Simulation summary

gas-phase dissociation SiF4(PMe3)⁻ (in loosely held pieces) → SiF4⁻ + PMe3 | ωB97M-V//ωB97X-D3(BJ) (remark: not checked against measurements; the ion is at best metastable; a dipole-bound anion wouldn't show in this basis) | energy change on dissociation at 0 K 0.28 eV
β-N4Si3, C–Al defect pair (C(N)–Al(Si)), charge 0, on the N site with 3 Si at 1.73 Å, atom: Al with 3 N at 1.82 Å and 1 C at 1.98 Å, part of the defect | PBEsol ΔSCF on r²SCAN geometries (remark: such values missed their lab check, which had only other elements) | Al 2p binding energy minus that of aluminum substituting for silicon in charge state -1 0.31 eV
monoclinic O2Zr in P21/c, monoclinic, Si on the Zr site (Si(Zr)), total spin moment of 0 μB in the 0 charge state and 1 μB in the -1 charge state, with a metastable structure in the 0 charge state | HSE06 hybrid DFT (remark: such energies were too low in their lab check) | optical ionization energy (vertical) for electron detrapping from charge -1 2.78 eV
reaction C2H6* → 2 CH3* on Al-terminated θ-CuAl2(001) | harmonic transition-state theory on r²SCAN+rVV10//rev-vdW-DF2 (remark: the same calculation in rev-vdW-DF2 missed its lab check on barriers) | decadic logarithm of the forward rate coefficient in s⁻¹ at 200 °C -17.9 | decadic logarithm of the forward rate coefficient in s⁻¹ at 300 °C -12.7 | decadic logarithm of the forward rate coefficient in s⁻¹ at 400 °C -9.0 | 300 °C reverse rate constant per site at unit coverages, log10(k/s⁻¹) -14.4 | log10 of the reaction probability per incident gas molecule at 300 °C -24.7
gas-phase reaction AsH2(OiPr) → AsH3 + Me2CO | r²SCAN-D4//PBE0-D3(BJ) (remark: not checked against measurements) | ΔH^‡(298 K), single step 251.4 kJ/mol
clean surface of amorphous HfO2, etch step *Hf + *OH + HCl(g) → *Hf-Cl + H2O(g) (HCl turning OH into H2O; once the site has reacted with 1 HCl), 1.19 nm² surface cell | r²SCAN+rVV10 (remark: not checked against measurements; one patch of a glass that a learned potential made) | E_ads of the reactant prior to reaction (more negative = stronger binding) -0.48 eV | ΔEr from isolated reactants to desorbed products 0.16 eV | reaction energy from the separated reactants to the adsorbed products, before desorption -0.26 eV | reaction energy of the product desorption step 0.42 eV
the reaction Mo(C6H6)2* → Mo(C6H6)* + C6H6* on Mo(110) precovered with 1.1 C6H6 per nm², 1.75 nm² cell | optB88-vdW//rev-vdW-DF2 (remark: the same calculation in rev-vdW-DF2 missed its lab check on clean surfaces' barriers; the barrier may be too high, as the path starts above the reactants' lowest state; a lower path, on which other bonds change too, may exist; the path may rise further; only an estimate, as no saddle converged) | forward activation barrier from the adsorbed reactant 1.56 eV
gas-phase dissociative ionization e⁻ + Y(MeCp)3 → Y(MeCp)2 + MeCp⁺ + 2 e⁻ | ωB97M-V//ωB97X-D3(BJ) (remark: not checked against measurements; a ground state's spin is unsure) | thermochemical reaction threshold ΔE(0 K) 12.10 eV
free-standing rutile (P42/mnm) SnO2(101) slab with 6 cation layers, HCl uptake: 1 per 27 Å² per face | r²SCAN+rVV10 (remark: not checked against measurements; sensitive to the arrangement of H; the k-mesh can miss a band edge) | E_vac − E_CBM(bulk) averaged over both faces 6.49 eV
amorphous In-Ga-Zn-O (In:Ga:Zn = 2:1:2), O atom (neighbours Zn at 1.93 Å (which has 5 O), Zn at 1.95 Å (4 O), Zn at 1.97 Å (4 O)), quenched structure 4, no defects | HSE06 ΔSCF on r²SCAN geometries (remark: not checked against measurements; a learned potential made the glass) | EB(O 1s) − ⟨EB(O 1s, defect-free film)⟩ 0.00 eV
F-43m InP containing 6.1×10²⁰ cm⁻³ of Cd_In defects (3.12% of In sites), neutral dopants in a periodic supercell, lattice constants fixed at the undoped r2SCAN+rVV10 values, without SOC | r2SCAN meta-GGA (remark: the same calculation in HSE06 missed its lab check) | computed shift in band-gap energy when the undoped host is given as many holes, balanced by a uniform negative background charge 0.012 eV | absorption-edge blueshift for the pristine host with as many holes and a uniform compensating background 0.336 eV | m*_opt (undoped host + jellium, same hole concentration) 0.515 m_e | unscreened plasma energy of the undoped host at the same hole concentration with a jellium background 1.28 eV
Ga-doped, O-deficient tetragonal Hf0.5Zr0.5O2 (P42/nmc) with Ga on 12.5% of cation sites and compensating vacancies on 3.12% of O sites, epitaxially strained to the (111) plane of the polar phase at 0% biaxial strain, in its own lowest-energy orientation, single Hf14Zr14Ga4O62 SQS | r²SCAN+rVV10 (remark: the tetragonal cell is distorted, and is tetragonal only on average) | CN_eff(Ga) 4.3 | average first-shell bond length of Ga 1.903 Å | CN_eff(Hf) 6.4 | average first-shell bond length of Hf 2.123 Å | CN_eff(Zr) 6.7 | average first-shell bond length of Zr 2.154 Å
clean h-La2O3(0001), reaction La* + AlCl3(g) → [1 Al in La's place]* + LaCl3(g) at a top La atom (originally bonded to 6 O), 1.20 nm² surface cell | r²SCAN+rVV10 (remark: not checked against measurements) | calculated reaction energy of the conversion reaction 0.91 eV
the (11-21)[1-100] symmetric tilt grain boundary in AlB2-type TiB2 | DFT (PBEsol) (remark: not checked against measurements) | grain-boundary energy, γGB 2.759 J/m^2
HfF4(100) slab, reaction HfCl3* + F* + HCl(g) → HfCl4* + HF(g) at a top Hf atom (originally bonded to 6 F), 1.52 nm² surface cell | rev-vdW-DF2//r²SCAN+rVV10 (remark: not checked against measurements; a state may be metastable) | ligand-uptake reaction energy 0.78 eV
amorphous InGaZnO4 (cooled at 270 K/ps), Zn atom (bonded to 5 O; to 6 O without the defect; 3.98 Å from the defect) at interstitial H (charge -1; as H on metal; nearest metals Zn at 1.7 Å, In at 1.9 Å, Zn at 2.6 Å, Ga at 2.8 Å and Ga at 3.0 Å) | LAK on r²SCAN geometries (remark: such values missed their lab check; a learned potential made the glass; usually not the lowest form at this charge) | ⁶⁷Zn C_Q -19.2 MHz
SiTi in Pnma, orthorhombic, interstitial O (O(i)), another low-lying interstitial site, oxygen adjacent to 4 titanium and 2 silicon atoms, 1.91 Å from the nearest titanium position in the perfect crystal | r2SCAN meta-GGA | minimum O-Ti distance 1.98 Å | minimum O-Si distance 2.45 Å
bond-switching model of amorphous SiO2 at normal density, one Kr atom, at the bottleneck of one simulation cell, within a ring of 7 Si and 7 O, centered 2.27 Å from the nearest atom of the unperturbed glass, shortest contact Kr···O 2.65 Å | PBE0-D3(BJ) on r²SCAN+rVV10 geometries (remark: the same calculation in r2SCAN+rVV10 missed its lab check on average over such films; the glass is a bond-switching model) | ETS − E_gas for permeation (TS: highest point of the easiest path through the glass, gas: free-gas reference state) 1.40 eV | ETS − E_min for diffusion (TS: highest point of the easiest path through the glass, min: lowest-energy site) 1.73 eV
amorphous In-Ga-Zn-O (In:Ga:Zn = 2:1:1), Zn atom (bonded to 4 O at 1.94 to 2.05 Å), quenched structure 6, no defects | r2SCAN meta-GGA (remark: such values missed their lab check; a learned potential made the glass; the sign means little, as η is near 1) | ⁶⁷Zn C_Q -21.9 MHz | quadrupole asymmetry parameter η 0.95
corundum (Al2O3), vacancy–Mg defect pair (V(O)–Mg(Al)), lowest-energy configuration for each charge state | HSE06 hybrid DFT (remark: not checked against measurements) | relaxation volume in charge state 0 3.5 Å^3
Zr-doped o-HfO2 (Pca2₁) at 25% of the cation sites, with the dopants layered in successive adjacent cation planes perpendicular to b, stress-free conditions, Hf24Zr8O64 computational cell, 32 formula units reversing polarization by the lowest-barrier unconstrained path located | r2SCAN meta-GGA (remark: not checked against measurements) | energy barrier for polarization reversal 66.2 meV per formula unit
4H-SiC in P63mc, interstitial W, in the lowest form on its migration path | DFT (PBEsol) (remark: a rival form or path lies close; not checked against measurements) | algebraically smallest eigenvalue of Pij, the elastic dipole tensor, in the 0 charge state (positive if the crystal expands) 5.8 eV | median of the three elastic dipole tensor eigenvalues for the defect with charge 0 (positive when the crystal tends to expand) 27.6 eV | maximum eigenvalue of the elastic dipole tensor Pij for q = 0 (positive = expansive) 27.6 eV
amorphous In-Ga-Zn-O (In:Ga:Zn = 1:1:2), In atom (with a share of the trapped electrons; neighbours O at 2.11, 2.23, 2.24, 2.32 and 2.32 Å; nearest metal In at 2.86 Å; 3.62 Å from the defect) at an O vacancy holding one H (charge -1; as H on metal; the missing O was bonded to 1 In and 2 Zn; nearest metals Zn at 1.9 Å, Zn at 2.3 Å, Zn at 2.9 Å, In at 2.9 Å and Zn at 3.3 Å) | HSE06 on r²SCAN geometries (remark: such values missed their lab check, which had only other elements; a learned potential made the glass; it may ionize in a larger cell; metals trap two of the electrons, and in HSE06 such forms are almost never as stable as charge +1; includes a lasting rearrangement of the glass) | ¹¹⁵In quadrupolar coupling constant C_Q 146 MHz | quadrupole asymmetry parameter η 0.39
regular Ga-O bond near the interface of amorphous SiO2 on β-Ga2O3(-201), 0.0 Å into the β-Ga2O3 from interface 1, total charge 0, reaction: Ga-O + H2 → Ga-H + H-O | r2SCAN meta-GGA (remark: one path at one site in one model; the bonds that change differ from those named; not checked against measurements) | activation energy of the forward reaction 0.05 eV | energy of the transition state relative to the final state 0.98 eV | ΔE = E_final − E_initial -0.93 eV